NbWZr2S8 [P3m1], pressure: 1.5 GPa; r²SCAN+D3(BJ)-ATM; average DOS within approximately ±0.4 eV of the Fermi level 0.318 states/eV per atom
La2AgPtGa4Al8 [I4/mmm]; r²SCAN+rVV10; average DOS within approximately ±0.4 eV of the Fermi level 0.226 states/eV per atom
iron antimonate [I41md], constrained to the FeBiO4 lattice; GGA-PBEsol; average DOS within approximately ±0.4 eV of the Fermi level 0.276 states/eV per atom; largest atomic spin magnetic moment 2.725 μ_B
ordered In1.25Al0.75NAs [R3m], constrained to the Ga5Al3N4As4 lattice; WC; average DOS within approximately ±0.4 eV of the Fermi level 0.089 states/eV per atom
La8P4Se2S [C2/m], -2.4% uniaxial strain along [010]; SCAN+rVV10; average DOS within approximately ±0.4 eV of the Fermi level 0.529 states/eV per atom
Cr13CoIr2 [P4/mmm], on the lattice of Fe13CoIr2; GGA-PBEsol (remark: doubtful); average DOS within approximately ±0.4 eV of the Fermi level 0.972 states/eV per atom; near-EF spin polarization 19.86 %; Voigt–Reuss–Hill shear modulus 129.7 GPa; E_Hill 332.4 GPa; C11 396.2 GPa; C12 191.4 GPa
TiCoRhSi [Cmmm], biaxially strained by +1% in the (001) plane; r²SCAN+rVV10; average DOS within approximately ±0.4 eV of the Fermi level 0.589 states/eV per atom
Co2Pt2NiAl [C2/m], all spins aligned parallel; PBEsol+SOC; average DOS within approximately ±0.4 eV of the Fermi level 1.096 states/eV per atom; largest atomic spin magnetic moment 1.492 μ_B; maximum absolute m_orb over all atomic sites 0.058 μ_B
In5AlP3Sb3 [Amm2], on the lattice of In5AlAs3Sb3; HSE (remark: doubtful: a control may not isolate what it is meant to, or may not be quite as described); average DOS within approximately ±0.4 eV of the Fermi level 0.316 states/eV per atom
MoGa2 [P6222], biaxially strained by +1.5% in the (0001) plane; r²SCAN; average DOS within approximately ±0.4 eV of the Fermi level 0.383 states/eV per atom; energy difference ΔE with respect to the unstrained lattice 7.771 meV atom⁻¹; average in-plane stress (tensile positive) 4.732 GPa
Ni4Au2CuAgPb8 [C2/m]; GGA-PBEsol; average DOS within approximately ±0.4 eV of the Fermi level 0.553 states/eV per atom
Pd2Ni [I4/mmm], FM state; HSE03 (remark: doubtful: the run may have ended in a false, metastable or unconverged electronic or spin state); average DOS within approximately ±0.4 eV of the Fermi level 0.346 states/eV per atom; near-EF spin polarization -36.10 %; largest atomic spin magnetic moment 1.307 μ_B
GeSn3S7Te [P3m1], on the lattice of HfSn3S7Te; SOGGA; average DOS within approximately ±0.4 eV of the Fermi level 0.177 states/eV per atom
FePd5Sb [P4/mmm], under uniaxial strain of -2.25% in the [110] direction; AM05; average DOS within approximately ±0.4 eV of the Fermi level 0.551 states/eV per atom; largest atomic spin magnetic moment 3.305 μ_B
RhIn3 [P42/mnm], pressure: 8 GPa; TASK; average DOS within approximately ±0.4 eV of the Fermi level 0.218 states/eV per atom
La2PtAuGa4Al8 [I4/mmm]; r²SCAN; average DOS within approximately ±0.4 eV of the Fermi level 0.216 states/eV per atom; Voigt–Reuss–Hill shear modulus 60.65 GPa; E_Hill 150.4 GPa; C11 156.9 GPa; C13 65.26 GPa; C33 161.3 GPa
Mn2Ga2Si [P-3m1], NM calculation; r²SCAN; average DOS within approximately ±0.4 eV of the Fermi level 1.234 states/eV per atom
Au3Ga [R3]; r²SCAN; average DOS within approximately ±0.4 eV of the Fermi level 0.219 states/eV per atom
ordered In2.5Al0.5As0.5P3.5 [R3m], biaxially strained by -1% in the (0001) plane; OFR2; average DOS within approximately ±0.4 eV of the Fermi level 0.162 states/eV per atom
FeIr2Al4 [P42/mmc]; BEEF-vdW; average DOS within approximately ±0.4 eV of the Fermi level 0.358 states/eV per atom; configurational energy (I4/mmm ordering taken as zero) -11.10 meV atom⁻¹
LaY5Sb6 [C2/m], shear strain of +3% between the [100] and [010] directions; r²SCAN; average DOS within approximately ±0.4 eV of the Fermi level 0.123 states/eV per atom; energy difference ΔE with respect to the unstrained lattice 3.321 meV atom⁻¹; shear stress τ 1.152 GPa
Y6AsP4Bi [C2/m], under uniaxial strain of +1.6% in the [001] direction; GGA-PBEsol; average DOS within approximately ±0.4 eV of the Fermi level 0.165 states/eV per atom; energy difference ΔE with respect to the unstrained lattice 2.021 meV atom⁻¹; σ_uniaxial (tensile > 0) 1.758 GPa
YAuZn [Pnma]; HSE12s+SOC; average DOS within approximately ±0.4 eV of the Fermi level 0.520 states/eV per atom
Ta2WVTe8 [P3m1]; rev-vdW-DF2 (remark: doubtful); average DOS within approximately ±0.4 eV of the Fermi level 0.560 states/eV per atom